1. Mo3Si5C8 (P3m1), +1% (10-10) biaxial strain: r²SCAN electronic density of states near the Fermi level (within about 0.4 eV) 0.375 states/eV per atom, strain energy 2.987 meV per atom, average in-plane stress (σxx + σyy)/2 (tensile > 0) 4.170 GPa
2. HfTaSi2O8 (C2/m), -0.75% (100) biaxial strain: r²SCAN+D3(BJ) (remark: doubtful) electronic density of states near the Fermi level (within about 0.4 eV) 0.082 states/eV per atom